crystal; space group; theory; result
HfTi3Bi2P2; P3m1; PBEsol; "second-order elastic constant C33 182.6 GPa; second-order elastic constant C44 106.3 GPa; Poisson's ratio (Voigt–Reuss–Hill average) 0.258; polycrystalline P-wave velocity 4.820 km s⁻¹; vt (polycrystal) 2.752 km s⁻¹; Debye temperature from elastic constants 341.9 K"
Hf3TiSe5Te3; P3m1; HSE06+D3(BJ); "second-order elastic constant C33 63.06 GPa; second-order elastic constant C44 21.97 GPa; Poisson's ratio (Voigt–Reuss–Hill average) 0.192"